Simulation summary

## amorphous In-Ga-Zn oxide (In:Ga:Zn = 3:1:2), O atom (bonded to 2 In and 2 Zn; 3.05 Å from the defect) at an O vacancy holding one H (charge +1; as H on metal; the missing O was bonded to 1 In and 2 Zn; nearest metals Zn at 1.9 Å, Zn at 2.0 Å, In at 2.1 Å, In at 3.3 Å and Ga at 3.4 Å)
LAK on r2SCAN geometries results
remark: such values missed their lab check; a learned potential made the glass
oxygen-17 quadrupolar coupling C_Q: 2.76 MHz

## In-Ga-O in the amorphous phase (In:Ga at. ratio 1:1), O atom (bonded to 2 In and 1 Ga at 1.83 to 2.16 Å), defect-free, quenched sample 7
r2SCAN results
remark: such values missed their lab check; a learned potential made the glass
oxygen-17 quadrupolar coupling C_Q: 6.15 MHz
EFG asymmetry parameter η: 0.27

## amorphous multicomponent oxide with In, Ga and Zn cations in a mole ratio of 1:4:1, O atom (bonded to 3 Ga; 2.57 Å from the defect) at an O vacancy holding two H (charge +2; as one H on metal and a hydroxyl; the missing O was bonded to 1 In, 1 Ga and 1 Zn; nearest metals Ga at 2.1 Å, Zn at 2.2 Å, In at 2.7 Å, Ga at 2.8 Å and Zn at 3.1 Å)
HSE06 on r2SCAN geometries results
remark: such values missed their lab check; a learned potential made the glass
oxygen-17 quadrupolar coupling C_Q: 4.51 MHz

## amorphous multicomponent oxide with In, Ga and Zn cations in a mole ratio of 3:2:1, O atom (bonded to 2 In and 1 Ga; 3.47 Å from the defect) at an O vacancy (charge 0; the missing O was bonded to 3 In; nearest metals In at 1.9 Å, In at 1.9 Å, In at 2.5 Å, In at 3.0 Å and Ga at 3.4 Å)
r2SCAN results
remark: such values missed their lab check; a learned potential made the glass
oxygen-17 quadrupolar coupling C_Q: 4.29 MHz
EFG asymmetry parameter η: 0.39

## amorphous multicomponent oxide with In, Ga and Zn cations in a mole ratio of 5:1:3, O atom (bonded to 2 In and 2 Zn at 1.93 to 2.15 Å), defect-free, quenched sample 5
r2SCAN results
remark: such values missed their lab check; a learned potential made the glass
oxygen-17 quadrupolar coupling C_Q: 2.94 MHz
EFG asymmetry parameter η: 0.42

## amorphous In-Zn oxide (In:Zn = 5:1), O atom (bonded to 3 In; 3.40 Å from the defect) at an O vacancy with one H 3.7 Å away (charge -1; as H on metal; the missing O was bonded to 3 In; the metals nearest to the vacant site are In at 1.9 Å, In at 2.0 Å, In at 2.4 Å, In at 2.7 Å and Zn at 4.0 Å)
HSE06 on r2SCAN geometries results
remark: such values missed their lab check; a learned potential made the glass; the structure isn't a minimum in HSE06; it may ionize in a larger cell; metals trap two of the electrons, and in HSE06 such forms are almost never as stable as charge +1
oxygen-17 quadrupolar coupling C_Q: 6.50 MHz

## Ga-Zn-O in the amorphous phase (Ga:Zn at. ratio 1:2), O atom (bonded to 3 Ga at 1.84 to 1.96 Å), defect-free, quenched sample 4
r2SCAN results
remark: such values missed their lab check; a learned potential made the glass
oxygen-17 quadrupolar coupling C_Q: 3.95 MHz
EFG asymmetry parameter η: 0.35

## amorphous multicomponent oxide with In, Ga and Zn cations in a mole ratio of 2:1:2, O atom (bonded to 1 In, 1 Ga and 1 Zn; 2.77 Å from the defect) at interstitial H (charge -1; as a hydroxyl; nearest metals In at 2.7 Å, Zn at 2.7 Å, Zn at 2.7 Å, Ga at 2.9 Å and Zn at 3.0 Å)
LAK on r2SCAN geometries results
remark: such values missed their lab check; a learned potential made the glass; metals trap two of the electrons, and in HSE06 such forms are almost never as stable as charge +1; includes a lasting rearrangement of the glass
oxygen-17 quadrupolar coupling C_Q: 4.51 MHz

## Ga-Zn-O in the amorphous phase (Ga:Zn at. ratio 1:5), O atom (neighbours Zn at 1.78 Å (which has 3 O), Zn at 1.91 Å (4 O), Zn at 1.91 Å (4 O); 3.05 Å from the defect) at an O vacancy holding one H (charge +1; as H on metal; the missing O was bonded to 1 Ga and 2 Zn; nearest metals Ga at 1.8 Å, Zn at 1.9 Å, Zn at 2.4 Å, Zn at 3.3 Å and Zn at 3.6 Å)
LAK on r2SCAN geometries results
remark: such values missed their lab check; a learned potential made the glass
oxygen-17 quadrupolar coupling C_Q: 3.56 MHz
EFG asymmetry parameter η: 0.88

## amorphous Ga2O3, O atom (bonded to 3 Ga; 3.12 Å from the defect) at an O vacancy (charge 0; the missing O was bonded to 3 Ga; nearest metals Ga at 1.5 Å, Ga at 1.6 Å, Ga at 2.1 Å, Ga at 3.2 Å and Ga at 3.4 Å)
HSE06 on r2SCAN geometries results
remark: such values missed their lab check; a learned potential made the glass
oxygen-17 quadrupolar coupling C_Q: 5.18 MHz

## amorphous multicomponent oxide with In, Ga and Zn cations in a mole ratio of 3:1:1, O atom (bonded to 3 In and 1 Ga; 2.85 Å from the defect) at an O vacancy (charge 0; the missing O was bonded to 4 In; nearest metals In at 1.8 Å, In at 2.1 Å, In at 2.4 Å, In at 2.6 Å and In at 3.8 Å)
HSE06 on r2SCAN geometries results
remark: such values missed their lab check; a learned potential made the glass
oxygen-17 quadrupolar coupling C_Q: -3.14 MHz

## amorphous multicomponent oxide with In, Ga and Zn cations in a mole ratio of 1:3:6, O atom (bonded to 2 Ga and 2 Zn at 1.91 to 2.19 Å), defect-free, quenched sample 5
r2SCAN results
remark: such values missed their lab check; a learned potential made the glass
oxygen-17 quadrupolar coupling C_Q: 3.64 MHz
EFG asymmetry parameter η: 0.52

## amorphous multicomponent oxide with In, Ga and Zn cations in a mole ratio of 1:3:2, O atom (bonded to 2 Ga and 1 Zn; 3.50 Å from the defect) at interstitial H (charge -1; as H on metal; nearest metals In at 1.8 Å, In at 2.3 Å, Ga at 2.4 Å, Ga at 2.7 Å and Ga at 3.1 Å)
HSE06 on r2SCAN geometries results
remark: such values missed their lab check; a learned potential made the glass; usually not the lowest form at this charge; includes a lasting rearrangement of the glass
oxygen-17 quadrupolar coupling C_Q: 5.21 MHz

## In-Zn-O in the amorphous phase (In:Zn at. ratio 2:1), O atom (bonded to 3 In and 1 Zn at 2.10 to 2.20 Å), defect-free, quenched sample 4
HSE06 on r2SCAN geometries results
remark: such values missed their lab check; a learned potential made the glass
oxygen-17 quadrupolar coupling C_Q: 1.85 MHz

## In-Zn-O in the amorphous phase (In:Zn at. ratio 1:1), O atom (bonded to 3 In and 1 Zn at 1.97 to 2.22 Å), defect-free, quenched sample 7
HSE06 on r2SCAN geometries results
remark: such values missed their lab check; a learned potential made the glass
oxygen-17 quadrupolar coupling C_Q: -2.59 MHz

## In-Ga-O in the amorphous phase (In:Ga at. ratio 3:1), O atom (bonded to 3 In at 2.04 to 2.15 Å) (the lower in coupling of 2 such), defect-free, quenched sample 6
HSE06 on r2SCAN geometries results
remark: such values missed their lab check; a learned potential made the glass; the sign means little, as η is near 1
oxygen-17 quadrupolar coupling C_Q: -5.09 MHz